Calculated properties

## wet-etch step in which HF and H$_3$O⁺ in water jointly break the Ga-O bond of the Ga$_2$O$_3$ cluster model Ga(OH)F(H$_2$O)-OGa(OH)$_2$(H$_2$O), 3 extra explicit H2O, [preassociated etchant] = 1 M, via initial coordination of the entering group to the metal
r2SCAN-D4/SMD//B3LYP-D4 results
remark: this method missed its lab check; the metal has fewer neighbors than in many solids, so may react far more easily than its film; the metal may hold too few waters; ωB97M-V's barriers on metals are below measured ones; forms with a further bridge, which can be much lower, were left out
Gibbs free energy of activation ΔG‡ at 25 °C for the greatest climb from the reactants or any previously reached minimum: 30.8 kJ/mol
common logarithm of the transition-state theory (TST) rate per bond per second with 1 molar pre-associated etchant at 25 °C: 7.4

## the aqueous oxidation of the Si-Ge bond of Si(GeH3)(OH)F-GeH3 (a cluster model of SiGe) by HO2⁻, 3 further explicit waters, etchant at 1 mol/L, an alternative to the lowest path found, multistep oxidation
PBE0-D3(BJ)/SMD//B3LYP-D4 results
remark: this method missed its lab check; rough, as a constrained structure stands in for a saddle; ωB97M-V's barriers for Ge and SiGe are far above those from measured etch rates
Gibbs free energy of activation ΔG‡ at 25 °C for the greatest climb from the reactants or any previously reached minimum: 45.3 kJ/mol

## the aqueous cleavage of the Si-Ge bond of Si(GeH3)2(OH)-GeH3 (a cluster model of SiGe) by F⁻ with NH4⁺, 3 further explicit waters, etchant at 1 mol/L, its parts already together, associative path
ωB97M-V/C-PCM//B3LYP-D4 results
remark: this method missed its lab check; ωB97M-V's barriers for Ge and SiGe are far above those from measured etch rates
Gibbs free energy of activation ΔG‡ at 25 °C for the greatest climb from the reactants or any previously reached minimum: 46.3 kJ/mol
common logarithm of the transition-state theory (TST) rate per bond per second with 1 molar pre-associated etchant at 25 °C: 4.7

## the aqueous cleavage of the Al-Sb bond of AlCl2(H2O)-SbH2 (a cluster model of AlSb) by acid hydrolysis with H3O⁺, 3 further explicit waters, etchant at 1 mol/L, hydrolysis
PBE0-D3(BJ)/SMD//B3LYP-D4 results
remark: this method missed its lab check; the metal has fewer neighbors than in many solids, so may react far more easily than its film; the metal may hold too few waters; ωB97M-V's barriers on metals are below measured ones
Gibbs free energy of activation ΔG‡ at 25 °C for the greatest climb from the reactants or any previously reached minimum: 44.7 kJ/mol
log10(k$_{Eyring}$/s⁻¹) per bond at 25 °C with 1 mol/L etchant: 5.0

## oxidative attack of peracetic acid on the Ge–Si bond of Ge(OH)F$_2$–SiH$_3$ (a cluster mimicking SiGe) in aqueous medium, 3 additional explicit waters, etchant concentration 1 mol L⁻¹, via a stepwise oxidation mechanism, not the lowest route located
PBE0-D3(BJ)/SMD//B3LYP-D4 results
remark: this method missed its lab check; rough, as a constrained structure stands in for a saddle; ωB97M-V's barriers for Ge and SiGe are far above those from measured etch rates
Gibbs free energy of activation ΔG‡ at 25 °C for the greatest climb from the reactants or any previously reached minimum: 38.4 kJ/mol

## aqueous cleavage of the Y-O bond of Y(OH)$_2$(H$_2$O)-OSi(OH)$_3$ (a cluster model of a silicate of Y) by acid hydrolysis with H$_3$O⁺, 3 more waters included explicitly, 1 mol dm⁻³ etchant, proceeds by hydrolysis
ωB97M-V/SMD//B3LYP-D4 results
remark: this method missed its lab check; the metal has fewer neighbors than in many solids, so may react far more easily than its film; the metal may hold too few waters; ωB97M-V's barriers on metals are below measured ones; forms with a further bridge, which can be much lower, were left out
Gibbs free energy of activation ΔG‡ at 25 °C for the greatest climb from the reactants or any previously reached minimum: 51.8 kJ/mol
log10(k$_{Eyring}$/s⁻¹) per bond at 25 °C with 1 mol/L etchant: 3.7

## Cl⁻ attack on a Ti(OH)$_3$-OTi(OH)$_3$ cluster representing TiO$_2$ with Ti–O bond rupture in aqueous medium, 3 additional explicit H₂O, etchant at 1 mol L⁻¹, path starting with binding of the new group at the metal center
ωB97M-V/C-PCM//B3LYP-D4 results
remark: this method missed its lab check; the metal has fewer neighbors than in many solids, so may react far more easily than its film; the metal may hold too few waters; ωB97M-V's barriers on metals are below measured ones; forms with a further bridge, which can be much lower, were left out
Gibbs free energy of activation ΔG‡ at 25 °C for the greatest climb from the reactants or any previously reached minimum: 54.4 kJ/mol
log10(k$_{Eyring}$/s⁻¹) per bond at 25 °C with 1 mol/L etchant: 3.3

## Sn–O bond cleavage in Sn(CH$_3$)(OH)$_2$-OSn(OH)$_2$CH$_3$ (tin-oxo photoresist cluster model) by HCl in aqueous solution, 1 M preassembled etchant plus 3 more explicit water molecules, initial binding of the incoming ligand at the metal, not the lowest channel identified
LC-ωPBE-D3(BJ)/SMD//B3LYP-D4 results
remark: this method missed its lab check; the vibrations don't confirm a saddle; the metal has fewer neighbors than in many solids, so may react far more easily than its film; the metal may hold too few waters; ωB97M-V's barriers on metals are below measured ones; forms with a further bridge, which can be much lower, were left out
Gibbs free energy of activation ΔG‡ at 25 °C for the greatest climb from the reactants or any previously reached minimum: 17.2 kJ/mol

## Si–H bond cleavage by water, assisted by aqueous H$_3$PO$_4$, in SiH$_2$(SiH$_3$)-H (a cluster model of Si), 1 M etchant, +3 explicit H2O, direct reaction, no adduct formed
ωB97M-V/C-PCM//B3LYP-D4 results
remark: this method missed its lab check
Gibbs free energy of activation ΔG‡ at 25 °C for the greatest climb from the reactants or any previously reached minimum: 146.8 kJ/mol
log10(k$_{Eyring}$/s⁻¹) per bond at 25 °C with 1 mol/L etchant: -12.9

## ethylenediamine-assisted Si–O hydrolysis step in the aqueous etching of SiO$_2$ (modeled by the Si(OSiH$_3$)$_3$-OH cluster), 3 added explicit waters, c(etchant) = 1 mol/L, associative path instead of the lowest path located
ωB97M-V/C-PCM//B3LYP-D4 results
remark: this method missed its lab check
Gibbs free energy of activation ΔG‡ at 25 °C for the greatest climb from the reactants or any previously reached minimum: 51.5 kJ/mol

## the aqueous cleavage of the Si-O bond of Si(OSiH3)2(OCH3)-OSiH3 (a cluster model of SiO2) by H3PO4, 3 further explicit waters, etchant at 1 mol/L, associative path
ωB97M-V/SMD//B3LYP-D4 results
remark: this method missed its lab check; a lower path may exist
Gibbs free energy of activation ΔG‡ at 25 °C for the greatest climb from the reactants or any previously reached minimum: 71.8 kJ/mol
log10(k$_{Eyring}$/s⁻¹) per bond at 25 °C with 1 mol/L etchant: 0.2
log10 k$_{Eyring}$ (second order, per bond, k in L mol⁻¹ s⁻¹, dilute limit, 25 °C): 0.2

## aqueous scission of the Si-Si bond in SiF$_2$-Si by HF together with H$_3$O⁺ on the edge of a 10-atom silicon cage terminated with H, a cluster model of Si (100), associative alternative to the most favorable pathway found, 1 M etchant as a preformed complex, 3 added explicit waters
r2SCAN-D4/SMD//B3LYP-D4 results
remark: this method missed its lab check
Gibbs free energy of activation ΔG‡ at 25 °C for the greatest climb from the reactants or any previously reached minimum: 93.4 kJ/mol

## acetic-acid cleavage of the Si–N bond in Si(NHSiH$_3$)$_2$(OH)–NHSiH$_3$ (Si3N4 cluster model) in aqueous solution, 3 added explicit waters, c(etchant) = 1 mol/L, along the associative path
r2SCAN-D4/SMD//B3LYP-D4 results
remark: this method missed its lab check; ωB97M-V's Si-N barriers are far below those from measured etch rates
Gibbs free energy of activation ΔG‡ at 25 °C for the greatest climb from the reactants or any previously reached minimum: 49.8 kJ/mol
log10(k$_{Eyring}$/s⁻¹) per bond at 25 °C with 1 mol/L etchant: 4.1

## the aqueous oxidation of the Si-Si bond of SiH3-SiH3 (a cluster model of silicon) by H2O2 with HCl, 3 further explicit waters, etchant at 1 mol/L, its parts already together, an alternative to the lowest path found, one-step oxidation
DLPNO-CCSD(T)/CBS//B3LYP-D4 plus ωB97M-V/SMD solvation results
remark: this method missed its lab check
Gibbs free energy of activation ΔG‡ at 25 °C for the greatest climb from the reactants or any previously reached minimum: 134.0 kJ/mol

## the aqueous cleavage of the Si-N bond of Si(NH2)2(OH)-N(SiH3)2 (a cluster model of silicon nitride) by OH⁻ with N(CH3)4⁺, 3 further explicit waters, etchant at 1 mol/L, its parts already together, an alternative to the lowest path found, associative path
PBE0-D3(BJ)/SMD//B3LYP-D4 results
remark: this method missed its lab check; ωB97M-V's Si-N barriers are far below those from measured etch rates
Gibbs free energy of activation ΔG‡ at 25 °C for the greatest climb from the reactants or any previously reached minimum: 73.7 kJ/mol

## aqueous cleavage of the Ge-Ge bond of GeH3-GeH3 (a cluster model of germanium) by water (helped by H3PO4), 1 M etchant, +3 explicit H2O, direct reaction, no adduct formed
PBE0-D3(BJ)/SMD//B3LYP-D4 results
remark: this method missed its lab check; ωB97M-V's barriers for Ge and SiGe are far above those from measured etch rates
Gibbs free energy of activation ΔG‡ at 25 °C for the greatest climb from the reactants or any previously reached minimum: 171.3 kJ/mol
log10(k$_{Eyring}$/s⁻¹) per bond at 25 °C with 1 mol/L etchant: -17.2

## the aqueous cleavage of the Si-C bond of Si(OH)3-CH3 (a cluster model of a low-k organosilicate) by acid hydrolysis with H3O⁺, 2 further explicit waters, etchant at 1 mol/L, an alternative to the lowest path found, dissociative path
r2SCAN-D4/SMD//B3LYP-D4 results
remark: this method missed its lab check; probably too high, as the hydronium must stay beside the bond
Gibbs free energy of activation ΔG‡ at 25 °C for the greatest climb from the reactants or any previously reached minimum: 154.3 kJ/mol

## silicon–hydrogen bond scission in SiH$_2$(OH)-H on reaction with OH⁻ under aqueous conditions, 3 added explicit waters, c(etchant) = 1 mol/L, along the associative path
LC-ωPBE-D3(BJ)/SMD//B3LYP-D4 results
remark: this method missed its lab check
Gibbs free energy of activation ΔG‡ at 25 °C for the greatest climb from the reactants or any previously reached minimum: 57.8 kJ/mol
log10(k$_{Eyring}$/s⁻¹) per bond at 25 °C with 1 mol/L etchant: 2.7

## neutral aqueous hydrolysis of Si(GeH$_3$)(SiH$_3$)(OH)–GeH$_3$ (a cluster mimicking SiGe) at the Si–Ge bond, +3 explicit H2O, pure H2O, direct, no adduct
r2SCAN-D4/SMD//B3LYP-D4 results
remark: this method missed its lab check; ωB97M-V's barriers for Ge and SiGe are far above those from measured etch rates
Gibbs free energy of activation ΔG‡ at 25 °C for the greatest climb from the reactants or any previously reached minimum: 77.3 kJ/mol
log10(k$_{Eyring}$/s⁻¹) per bond at 25 °C in pure water: -0.8

## Sn–O cleavage reaction SnF$_3$–OSi(OH)$_3$ + HF + H$_3$O⁺ in water (tin silicate cluster model), 3 extra explicit H2O, [preassociated etchant] = 1 M, via initial coordination of the entering group to the metal
PBE0-D3(BJ)/SMD//B3LYP-D4 results
remark: this method missed its lab check; the metal has fewer neighbors than in many solids, so may react far more easily than its film; the metal may hold too few waters; ωB97M-V's barriers on metals are below measured ones; forms with a further bridge, which can be much lower, were left out
Gibbs free energy of activation ΔG‡ at 25 °C for the greatest climb from the reactants or any previously reached minimum: 44.8 kJ/mol
common logarithm of the transition-state theory (TST) rate per bond per second with 1 molar pre-associated etchant at 25 °C: 4.9

## F⁻ attack on a MoO$_2$(OH)-OMoO$_2$OH cluster representing MoO$_3$ with Mo–O bond rupture in aqueous medium, 2 addl. explicit H2O, 1 M etchant, alt. path (not lowest found), ligand association at the metal first
PBE0-D3(BJ)/SMD//B3LYP-D4 results
remark: this method missed its lab check; the metal has fewer neighbors than in many solids, so may react far more easily than its film; the metal may hold too few waters; ωB97M-V's barriers on metals are below measured ones; forms with a further bridge, which can be much lower, were left out
Gibbs free energy of activation ΔG‡ at 25 °C for the greatest climb from the reactants or any previously reached minimum: 41.4 kJ/mol

## Si-C bond cleavage of the SiF$_3$-CF$_3$ cluster by molecular HF in aqueous solution (pristine or plasma-exposed low-k film model), 3 added explicit waters, c(etchant) = 1 mol/L, along the associative path
PBE0-D3(BJ)/SMD//B3LYP-D4 results
remark: this method missed its lab check
Gibbs free energy of activation ΔG‡ at 25 °C for the greatest climb from the reactants or any previously reached minimum: 121.3 kJ/mol
log10(k$_{Eyring}$/s⁻¹) per bond at 25 °C with 1 mol/L etchant: -8.5

## HCl-mediated Ti–N bond cleavage in water of Ti(NH$_2$)$_3$–NHTi(NH$_2$)$_3$, a cluster representing a nitrogen-rich titanium nitride, 3 extra explicit H2O, [preassociated etchant] = 1 M, direct route, no adduct
ωB97M-V/C-PCM//B3LYP-D4 results
remark: this method missed its lab check; the metal has fewer neighbors than in many solids, so may react far more easily than its film; the metal may hold too few waters; ωB97M-V's barriers on metals are below measured ones; forms with a further bridge, which can be much lower, were left out
Gibbs free energy of activation ΔG‡ at 25 °C for the greatest climb from the reactants or any previously reached minimum: 67.9 kJ/mol
common logarithm of the transition-state theory (TST) rate per bond per second with 1 molar pre-associated etchant at 25 °C: 0.9

## the aqueous cleavage of the W-O bond of WO2(OH)-OWO2OH (a cluster model of WO3) by acid hydrolysis with H3O⁺, 6 further explicit waters, etchant at 1 mol/L, hydrolysis
ωB97M-V/SMD//B3LYP-D4 results
remark: this method missed its lab check; the metal has fewer neighbors than in many solids, so may react far more easily than its film; the metal may hold too few waters; ωB97M-V's barriers on metals are below measured ones; forms with a further bridge, which can be much lower, were left out
Gibbs free energy of activation ΔG‡ at 25 °C for the greatest climb from the reactants or any previously reached minimum: 49.1 kJ/mol
log10(k$_{Eyring}$/s⁻¹) per bond at 25 °C with 1 mol/L etchant: 4.2

## Hf-O bond breaking by H$_3$PO$_4$(aq) in HfO$_2$ modeled as a Hf(OH)$_3$-OHf(OH)$_3$ cluster, 1 additional explicit water molecule(s), 1 M etchant, pathway starting with coordination of the new group to the metal
ωB97M-V/SMD//B3LYP-D4 results
remark: this method missed its lab check; the metal has fewer neighbors than in many solids, so may react far more easily than its film; the metal may hold too few waters; ωB97M-V's barriers on metals are below measured ones; forms with a further bridge, which can be much lower, were left out
Gibbs free energy of activation ΔG‡ at 25 °C for the greatest climb from the reactants or any previously reached minimum (whether or not on the path): 59.7 kJ/mol
log10(k$_{Eyring}$/s⁻¹) per bond at 25 °C with 1 mol/L etchant: 2.3

## neutral aqueous hydrolysis of Ge(OH)$_3$–OGe(OH)$_3$ (a cluster mimicking GeO$_2$) at the Ge–O bond, 4 additional explicit water molecules, pure water, associative mechanism
ωB97M-V/C-PCM//B3LYP-D4 results
remark: this method missed its lab check
Gibbs free energy of activation ΔG‡ at 25 °C for the greatest climb from the reactants or any previously reached minimum: 59.3 kJ/mol
log10(k$_{Eyring}$/s⁻¹) per bond at 25 °C in pure water: 2.4

## Si-O bond breaking by acid hydrolysis (H$_3$O⁺, aqueous) in the Si(OSiH$_3$)F$_2$-OSiH$_3$ cluster model of SiO$_2$, 1 more explicit water molecule(s), etchant 1 M, non-lowest associative channel
ωB97M-V/SMD//B3LYP-D4 results
remark: this method missed its lab check; with so few waters the barrier may be far off
Gibbs free energy of activation ΔG‡ at 25 °C for the greatest climb from the reactants or any previously reached minimum: 108.2 kJ/mol

## F⁻ attack on a Ti(OH)$_3$-OTi(OH)$_3$ cluster representing TiO$_2$ with Ti–O bond rupture in aqueous medium, 4 additional explicit H₂O, etchant at 1 mol L⁻¹, path starting with binding of the new group at the metal center
LC-ωPBE-D3(BJ)/SMD//B3LYP-D4 results
remark: this method missed its lab check; the metal has fewer neighbors than in many solids, so may react far more easily than its film; the metal may hold too few waters; ωB97M-V's barriers on metals are below measured ones; forms with a further bridge, which can be much lower, were left out
Gibbs free energy of activation ΔG‡ at 25 °C for the greatest climb from the reactants or any previously reached minimum: 35.5 kJ/mol
log10(k$_{Eyring}$/s⁻¹) per bond at 25 °C with 1 mol/L etchant: 6.6

## Si–N scission reaction between F⁻ and a water-solvated silicon nitride cluster (SiF₃-NHSi(OH)₃), explicit solvation by 3 further H2O, 1 mol dm⁻³ etchant, associative mechanism as an alternative to the lowest route found
PBE0-D3(BJ)/SMD//B3LYP-D4 results
remark: this method missed its lab check; ωB97M-V's Si-N barriers are far below those from measured etch rates
Gibbs free energy of activation ΔG‡ at 25 °C for the greatest climb from the reactants or any previously reached minimum: 62.0 kJ/mol

## Sc-N bond breaking by H$_3$PO$_4$(aq) in ScN modeled as a Sc(OH)F(H$_2$O)-NHSc(OH)$_2$(H$_2$O) cluster, 3 addl. explicit H2O, 1 M etchant, alt. path (not lowest found), ligand association at the metal first
ωB97M-V/SMD//B3LYP-D4 results
remark: this method missed its lab check; the metal has fewer neighbors than in many solids, so may react far more easily than its film; the metal may hold too few waters; ωB97M-V's barriers on metals are below measured ones; forms with a further bridge, which can be much lower, were left out
Gibbs free energy of activation ΔG‡ at 25 °C for the greatest climb from the reactants or any previously reached minimum: 61.9 kJ/mol

## the aqueous cleavage of the Si-H bond of SiH(CH3)2-H (a cluster model of hydrogen-rich SiC or SiCO) by OH⁻, 3 further explicit waters, etchant at 1 mol/L, associative path
LC-ωPBE-D3(BJ)/SMD//B3LYP-D4 results
remark: this method missed its lab check
Gibbs free energy of activation ΔG‡ at 25 °C for the greatest climb from the reactants or any previously reached minimum: 83.2 kJ/mol
log10(k$_{Eyring}$/s⁻¹) per bond at 25 °C with 1 mol/L etchant: -1.8

## Ga-N bond breaking by HF(aq) in GaN modeled as a Ga(OH)F(H$_2$O)-NHGa(OH)$_2$(H$_2$O) cluster, 3 additional explicit H₂O, etchant at 1 mol L⁻¹, path starting with binding of the new group at the metal center
ωB97M-V/C-PCM//B3LYP-D4 results
remark: this method missed its lab check; the metal has fewer neighbors than in many solids, so may react far more easily than its film; the metal may hold too few waters; ωB97M-V's barriers on metals are below measured ones; forms with a further bridge, which can be much lower, were left out
Gibbs free energy of activation ΔG‡ at 25 °C for the greatest climb from the reactants or any previously reached minimum: 64.0 kJ/mol
log10(k$_{Eyring}$/s⁻¹) per bond at 25 °C with 1 mol/L etchant: 1.6